Computed values

hybrid DFT (HSE06) run on W2Si [I4/mcm] finished: density of states within about 0.2 eV of the Fermi level = 0.440 states/eV per atom
OFR2 run on Ti4InGeC2 [P-6m2] finished: density of states within about 0.2 eV of the Fermi level = 0.413 states/eV per atom
DFT-PBEsol run on CoGeN2 [P6_3/mmc] finished: density of states within about 0.2 eV of the Fermi level = 0.810 states/eV per atom, shear modulus (Hill average) = 83.59 GPa, Young's modulus (Hill average) = 221.2 GPa, elastic constant C11 = 263.7 GPa, elastic constant C12 = 153.7 GPa, elastic constant C13 = 150.3 GPa
DFT (LDA) run on sodium rhodium fluoride (NaRhF6) [R-3] finished: density of states within about 0.2 eV of the Fermi level = 0.676 states/eV per atom, spin polarisation near the Fermi level = -94.90 %, largest spin moment on one atom = 1.071 μB